Computed values

r2SCAN run on Mn2RhAu2 (I4/mmm) finished: enthalpy of formation = -0.35 eV per atom
r2SCAN run on BiO₆Pb₂ (P4₂/mnm) finished: enthalpy of formation = -0.99 eV per atom
r2SCAN run on HfMnN₂ (P4/mmm) finished: enthalpy of formation = -1.32 eV per atom
r2SCAN run on ordered In₀.₅Ga₀.₅Te (Cmc2₁) finished: enthalpy of formation = -0.45 eV per atom